Simulation summary

With transition-state theory on rev-vdW-DF2//r²SCAN+rVV10, we obtain for the reaction N-H* + Hf(NEtMe)4 → N-Hf(NEtMe)3* + HNEtMe (Hf(NEtMe)4 = tetrakis(ethylmethylamido)hafnium) at a full inhibitor layer of acetic acid (bound by AcOH + NH2* → C2H3O2* + NH3; 4.3 per nm²) on amorphous Si3N4 with 4.3 NH2 and 4.3 NH per nm² (1.16 nm² cell, gas at 10 Pa) (remark: not checked against measurements; crowded by its periodic images; its edge-sharing tetrahedra may be unusually reactive; one patch of a glass that a learned potential made; the slab has a lower form; with estimated vibrations) a log10 of the net rate per site in s⁻¹, ignoring competing reactions (150 °C) of -22.5, a log10 of the net rate per site in s⁻¹, ignoring competing reactions (250 °C) of -19.5 and a log10 of the net rate per site in s⁻¹, ignoring competing reactions (350 °C) of -17.5.
With transition-state theory on optB88-vdW//r²SCAN+rVV10, we obtain for the reaction MoOCl3* + H2 → MoHCl3(OH)* on amorphous SiO2 with 4.1 OH per nm², carrying the product of O-H* + MoOCl4 → O-MoOCl3* + HCl (1.45 nm² cell, gas at 10 Pa) (remark: not checked against measurements; one patch of a glass that a learned potential made; the product can fall back, so it assumes a further step that takes 1 s; the slab has a lower form; with estimated vibrations) a log10 of the net rate per site in s⁻¹, ignoring competing reactions (150 °C) of -25.6, a log10 of the net rate per site in s⁻¹, ignoring competing reactions (250 °C) of -22.9, a log10 of the net rate per site in s⁻¹, ignoring competing reactions (350 °C) of -21.1 and a log10 of the net rate per site in s⁻¹, ignoring competing reactions (450 °C) of -19.7.
Calculations on the reaction Ru(chd)(CO)3 → Ru(chd)(CO)2* + CO* (Ru(chd)(CO)3 = tricarbonyl(1,3-cyclohexadiene)ruthenium) at a full inhibitor layer of acetylacetone (enol) (bound by Hacac → C5H7O2* + ½ H2; 2.5 per nm²) on bare Ru(0001) (1.57 nm² cell, gas at 10 Pa) with transition-state theory on r²SCAN+rVV10 (remark: not checked against measurements; from a constrained structure, not a true saddle; the inhibitors move aside, over an unknown barrier; the top may be a constrained point on the way into the layer; with estimated vibrations) yield a log10 of the net rate per site in s⁻¹, ignoring competing reactions (150 °C) of -10.9, a log10 of the net rate per site in s⁻¹, ignoring competing reactions (250 °C) of -9.3 and a log10 of the net rate per site in s⁻¹, ignoring competing reactions (350 °C) of -8.1.
Calculations on the reaction MoO2Br2 → MoO2Br* + Br* at a full inhibitor layer of acetylacetone (enol) (bound by Hacac → C5H7O2* + ½ H2; 3.4 per nm²) on clean TiN(100) surface (1.78 nm² periodic slab, gas held at 10 Pa) with transition-state theory on optB88-vdW//r²SCAN+rVV10 (remark: not checked against measurements; from a constrained structure, not a true saddle; its electronic state is in doubt; the adsorbed precursor is ionized, so this holds only at about one per cell; the product can fall back, so it assumes a further step that takes 1 s; with estimated vibrations) yield a log10 of the net rate per site in s⁻¹, ignoring competing reactions (250 °C) of -9.4, a log10 of the net rate per site in s⁻¹, ignoring competing reactions (400 °C) of -10.4 and a log10 of the net rate per site in s⁻¹, ignoring competing reactions (550 °C) of -11.1.
With transition-state theory on r²SCAN+rVV10, we obtain for the reaction MoOF4 → MoOF3* + F* at a full inhibitor layer of (dimethylamino)trimethylsilane (bound by SiMe3(NMe2) + H* → SiC3H9* + C2H7N; 2.7 per nm²) on a-Al₂O₃ (7.2 OH/nm²) (1.11 nm² periodic slab, gas held at 10 Pa) (remark: not checked against measurements; from a constrained structure, not a true saddle; one patch of a glass that a learned potential made; the product can fall back, so it assumes a further step that takes 1 s; the slab has a lower form; with estimated vibrations) a log10 of the net rate per site in s⁻¹, ignoring competing reactions (250 °C) of -11.6, a log10 of the net rate per site in s⁻¹, ignoring competing reactions (400 °C) of -12.2 and a log10 of the net rate per site in s⁻¹, ignoring competing reactions (550 °C) of -12.5.
With transition-state theory on ωB97M-V//r²SCAN+rVV10, we obtain for the reaction [C4H9S]* + Ru(tmm)(CO)3 → [C4H9S]Ru(tmm)(CO)2* + CO (Ru(tmm)(CO)3 = tricarbonyl(trimethylenemethane)ruthenium) at a full inhibitor layer of butanethiol (bound by BuSH + OH* → C4H9S* + H2O; 3.1 per nm²), less one molecule per cell, on a-Ta₂O₅ (4.7 OH/nm²) (1.27 nm² periodic slab, gas held at 10 Pa) (remark: not checked against measurements; an unconfirmed saddle; one patch of a glass that a learned potential made; the slab has a lower form; with estimated vibrations) a log10 of the net rate per site in s⁻¹, ignoring competing reactions (150 °C) of -13.4, a log10 of the net rate per site in s⁻¹, ignoring competing reactions (250 °C) of -11.1 and a log10 of the net rate per site in s⁻¹, ignoring competing reactions (350 °C) of -9.5.
Calculations on the reaction aniline → NHPh* + H* (by N-H scission, with the H going to the surface's O) on W(110), with half a layer of O in threefold hollows (2×1) (1.13 nm² cell, gas at 10 Pa) with transition-state theory on r²SCAN+rVV10 (remark: this method missed its lab check on sticking probabilities; the product can fall back, so it assumes a further step that takes 1 s; with estimated vibrations) yield a log10 of the net rate per site in s⁻¹, ignoring competing reactions (150 °C) of -5.8, a log10 of the net rate per site in s⁻¹, ignoring competing reactions (250 °C) of -6.7, a log10 of the net rate per site in s⁻¹, ignoring competing reactions (350 °C) of -7.9 and a log10 of the net rate per site in s⁻¹, ignoring competing reactions (450 °C) of -8.8.
Calculations on the reaction [C4H10O3P]H* + Hf(MeCp)2Me(OMe) → [C4H10O3P]Hf(MeCp)2(OMe)* + CH4 (Hf(MeCp)2Me(OMe) = methoxo(methyl)bis(methylcyclopentadienyl)hafnium) at a full inhibitor layer of butylphosphonic acid (bound by BuPO3H2 + OH* → PC4H10O3* + H2O; 3.3 per nm²) on a-HfO₂ (6.7 OH/nm²) (1.19 nm² periodic slab, gas held at 10 Pa) with transition-state theory on ωB97M-V//r²SCAN+rVV10 (remark: not checked against measurements; one patch of a glass that a learned potential made; other bonds change too; with estimated vibrations) yield a log10 of the net rate per site in s⁻¹, ignoring competing reactions (150 °C) of -3.1, a log10 of the net rate per site in s⁻¹, ignoring competing reactions (250 °C) of -3.0 and a log10 of the net rate per site in s⁻¹, ignoring competing reactions (350 °C) of -2.9.
With transition-state theory on optB88-vdW//r²SCAN+rVV10, we obtain for the reaction Hf(NMe2)4 → Hf(NMe2)3* + NMe2* (Hf(NMe2)4 = tetrakis(dimethylamido)hafnium) at a full inhibitor layer of 1-octanethiol (bound by OctSH → C8H17S* + ½ H2; 6.1 per nm²) on bare Cu(111) surface (1.48 nm² periodic slab, gas held at 10 Pa) (remark: not checked against measurements; a structure isn't fully relaxed; a surface atom is drawn up, over an unknown barrier; from a constrained structure, not a true saddle; its electronic state is in doubt; the final products' energy is unknown; with estimated vibrations) a log10 of the net rate per site in s⁻¹, ignoring competing reactions (150 °C) of -40.8, a log10 of the net rate per site in s⁻¹, ignoring competing reactions (250 °C) of -34.1 and a log10 of the net rate per site in s⁻¹, ignoring competing reactions (350 °C) of -29.4.
Calculations on the reaction [C5H7O2]* + CoCp2 → C5H5* + [C5H7O2]Co(C5H5)* (CoCp2 = bis(cyclopentadienyl)cobalt) at a full inhibitor layer of acetylacetone (enol) (bound by Hacac → C5H7O2* + ½ H2; 2.7 per nm²) on bare Co(0001) (1.47 nm² cell, gas at 10 Pa) with transition-state theory on rev-vdW-DF2//r²SCAN+rVV10 (remark: not checked against measurements; a structure isn't fully relaxed; from a constrained structure, not a true saddle; the final products' energy is unknown; with estimated vibrations) yield a log10 of the net rate per site in s⁻¹, ignoring competing reactions (150 °C) of -39.0, a log10 of the net rate per site in s⁻¹, ignoring competing reactions (250 °C) of -31.8 and a log10 of the net rate per site in s⁻¹, ignoring competing reactions (350 °C) of -26.9.
Calculations on the reaction [C4H9S]* + MoO2Cl2 → Cl* + [C4H9S]MoO2Cl at a full inhibitor layer of butanethiol (bound by BuSH + OH* → C4H9S* + H2O; 2.7 per nm²) on a-TiO₂ (4.1 OH/nm²) (1.46 nm² periodic slab, gas held at 10 Pa) with transition-state theory on ωB97M-V//r²SCAN+rVV10 (remark: not checked against measurements; in the adsorbed product the ligand only bridges to the surface; no saddle was found; one patch of a glass that a learned potential made; the products lie above the transition state; with estimated vibrations) yield a log10 of the net rate per site in s⁻¹, ignoring competing reactions (250 °C) of 3.3, a log10 of the net rate per site in s⁻¹, ignoring competing reactions (400 °C) of 3.7 and a log10 of the net rate per site in s⁻¹, ignoring competing reactions (550 °C) of 3.9.
With transition-state theory on rev-vdW-DF2//r²SCAN+rVV10, we obtain for the reaction [C2H3O2]* + Ru(tmm)(CO)3 → [C2H3O2]Ru(tmm)(CO)2* + CO (Ru(tmm)(CO)3 = tricarbonyl(trimethylenemethane)ruthenium) at a full inhibitor layer of acetic acid (bound by AcOH + OH* → C2H3O2* + H2O; 3.4 per nm²) on a-WO₃ with 4.1 OH/nm² (W native oxide model) (1.46 nm² periodic slab, gas held at 10 Pa) (remark: not checked against measurements; an unconfirmed saddle; one patch of a glass that a learned potential made; with estimated vibrations) a log10 of the net rate per site in s⁻¹, ignoring competing reactions (150 °C) of -18.1, a log10 of the net rate per site in s⁻¹, ignoring competing reactions (250 °C) of -14.7 and a log10 of the net rate per site in s⁻¹, ignoring competing reactions (350 °C) of -12.5.